Computed values

1. LN-type zinc metatitanate, (11-20)-oriented surface, outermost layer a half-occupied layer of O, subsurface a half-occupied layer of O and O: DFT (r2SCAN) directionally averaged tensile surface stress 3.7 N/m
2. La2MgZnTe5 (Cmc21), N on Te's site, site 4a at 0 0.29 0.02, in the growth that favours it most: r²SCAN+rVV10 with HSE06 band edges (remark: further charges may be stable) formation energy (EF = Eg/2) 1.90 eV
3. UO2(IO3)2 (P21/c), (010) surface, ending in O over I: DFT (r2SCAN) directionally averaged tensile surface stress 0.0 N/m
4. Zn2OSe (I-42d), (101) surface, ending in half a plane of Zn over Se, from the bulk band edges: hybrid DFT (HSE06) ionization potential (IP) 6.43 eV
5. cubic Mn₂Sc₂O₇ (Fd-3m, #227), Mn and Sc on each other's sites, charge: 0: r²SCAN+U formation energy of a pair of neighbouring anti-site defects 3.30 eV
6. Sr3Co2O5Cl2 (Imm2), (110) surface, ending in CoO over O, from the bulk band edges: r²SCAN+U EA 4.96 eV
7. tetragonal Al₂SbAs (I-42d, #122), V_Sb defect, under the most favorable growth conditions for the defect: r²SCAN+rVV10 with HSE06 band edges (remark: further charges may be stable) formation energy (EF = Eg/2) 3.41 eV
8. orthorhombic SrLaPt₂ (Amm2, #38), (011)-oriented surface, outermost layer a half-occupied layer of La, subsurface Pt: DFT (r2SCAN) work function φ 2.74 eV
9. kotoite (magnesium orthoborate), F_O defect, 8h site at (0.2, 0.7, 0.36): r²SCAN with HSE06 band edges zero-phonon line energy E_ZPL for capture of a hole by the defect with charge -1 4.59 eV, dFC (hole capture, initial charge state -1) 1.90 eV, average phonon energy for hole capture in charge state -1 108 meV, Huang–Rhys factor S (lower bound, hole capture, q = -1) 17.5, classical energy barrier for hole capture by multiphonon emission at charge -1 0.96 eV, vertical emission energy for radiative hole capture by the -1 state 2.70 eV
10. triclinic C₁₂H₂₄MgO₂ (P-1, #2), (111)-oriented surface, outermost layer H (out of H₆C₃), subsurface H, H₂C (out of H₈C₅), H₆C₄ (out of H₈C₅), H, H₅C₃ (out of H₆C₃) and HO: r²SCAN+rVV10 Δz of surface H (positive away from the slab center) 0.08 angstrom
11. monoclinic yttrium oxide, Hᵢ defect, under the most favorable growth conditions for the defect: r²SCAN with HSE06 band edges formation energy (EF = Eg/2) 1.14 eV
12. triclinic V₄O₇ (tetravanadium heptoxide) (P-1, #2), (001)-oriented surface, outermost layer O, subsurface V: DFT (r2SCAN) work function φ 5.53 eV
13. rhombohedral GeSb₂Te₄ (GST124) (R3m, #160), N_Te defect, site 3a: 0 0 0.44: hybrid DFT (HSE06) trap level Et − Ev (0/−1) 0.00 eV, trap depth Ec − Et (0/−1) 0.40 eV
14. monoclinic CsAg₃Se₂ (C2/m, #12), (20-1)-oriented surface, outermost layer Ag, subsurface AgSe: r²SCAN+rVV10 ESS − EV (filled surface states) 0.38 eV, directionally averaged tensile surface stress -0.6 N/m
15. tetragonal YAgSb₂ (P4/nmm, #129), (001)-oriented surface, outermost layer a half-occupied layer of Sb, subsurface Y: DFT (r2SCAN) surface energy 0.70 J m-2
16. wurtzite gallium nitride (P6₃mc, #186), self-trapped hole: DFT (r2SCAN) (remark: no self-trapped carrier was found) polaron stabilization energy 0.00 eV
17. tetragonal CuAlTe₂ (copper aluminum ditelluride) (I-42d, #122), (110)-oriented surface, outermost layer CuAlTe₂, subsurface CuAlTe₂, from the bulk band edges: hybrid DFT (HSE06) ionization potential (IP) 5.42 eV
18. olivine-type Mg₂GeS₄, Li_Mg defect, growth environment most conducive to this defect, lattice site 4c (0.23, 0.25, 0.5): r²SCAN with HSE06 band edges (remark: further charges may be stable) formation energy (EF = Eg/2) 0.15 eV
19. monoclinic SrBiO₃ (P2₁/c, #14), (001)-oriented surface, outermost layer 2 O, subsurface 2 Bi, from the bulk band edges: hybrid DFT (HSE06) EA 3.92 eV
20. Wadsley–Roth Nb₉O₂₁(PO₄) (I-4, #82), V_O defect, at (0.18, 0.78, 0.02), Wyckoff 8g, synthesis conditions most conducive to this defect: r²SCAN with HSE06 band edges (remark: further charges may be stable; By its imaginary polar vibration the perfect crystal would distort at 0 K, and these numbers are for the undistorted form) formation energy (EF = Eg/2) -1.87 eV
21. tetragonal CsAgO (I4/mmm, #139), Agᵢ defect, under the most favorable growth conditions for the defect: r²SCAN+rVV10 with HSE06 band edges formation energy (EF = Eg/2) 1.70 eV
22. hexagonal SrCuP (P6₃/mmc, #194), (10-11)-oriented surface, outermost layer Sr, subsurface Cu: DFT (r2SCAN) work function φ 2.57 eV
23. topaz (Al₂SiO₄F₂), (100)-oriented surface, outermost layer a half-occupied layer of O₂F₄, subsurface 2 Al, from the bulk band edges: hybrid DFT (HSE06) ionization potential (IP) 11.49 eV
24. rhombohedral MgGeTe₂ (R-3m, #166), Al_Mg defect: r²SCAN+rVV10 with HSE06 band edges (remark: further charges may be stable) trap level Et − Ev (+1/−1) 0.39 eV, trap depth Ec − Et (+1/−1) 0.24 eV
25. monoclinic Mg₆SeS₅ (C2/m, #12), (10-1)-oriented surface, outermost layer Mg₆SeS₅, subsurface Mg₆SeS₅: DFT (r2SCAN) computed electronic band gap of the surface 3.09 eV
26. tetragonal Mg₄CdS₅ (I-4m2, #119), (1110)-oriented surface, outermost layer Mg₄CdS₅, subsurface Mg₄CdS₅: DFT (r2SCAN) Δz of surface S (positive away from the slab center) 0.09 angstrom, Δz of surface Mg (positive away from the slab center) -0.37 angstrom, Δz of surface Cd (positive away from the slab center) -0.39 angstrom
27. orthorhombic Y₃Ir₂PdIn₂Sn (Amm2, #38), (011)-oriented surface, outermost layer YPdIn, subsurface Sn and, on the other side, outermost layer In, subsurface Ir: DFT (r2SCAN) surface energy averaged over both terminations 1.28 J m-2, azimuthally averaged mean surface stress (tensile > 0) 1.0 N/m
28. monoclinic HfO2 (P21/c), La on Hf's site next to Sr on Hf's site: hybrid DFT (HSE06) E_bind (positive = bound) for (La_Hf-Sr_Hf)′′′ from La_Hf′ + Sr_Hf′′ -0.25 eV
29. α-quartz SiO2 (P3221), C on Si's site next to a vacancy of O: DFT (r2SCAN) (remark: C_Si–v_O(0) may not be converged; C_Si–v_O(0) has rearranged away from the named sites) trap level Et − Ev (0/−1) 5.62 eV
30. rutile (titanium dioxide), V_O-V_O: hybrid DFT (HSE06) (remark: sensitive to the host's soft mode; v_O–v_O(+4) may not be converged) trap level Et − Ev (+4/0) 3.16 eV, trap depth Ec − Et (+4/0) 0.22 eV
31. tetragonal RhPtIn₄ (P4/mmm, #123), (001)-oriented surface, outermost layer a half-occupied layer of Pt, subsurface 2 In: DFT (r2SCAN) Δz of surface Pt (positive away from the slab center) -0.31 angstrom
32. chalcopyrite silver gallium telluride, Mg_Ga defect, under the most favorable growth conditions for the defect: r²SCAN+rVV10 with HSE06 band edges formation energy E_f of the defect with charge 0 for a Fermi level at the top of the valence band 0.75 eV, formation energy E_f of the defect with charge -1 for a Fermi level at the top of the valence band 0.79 eV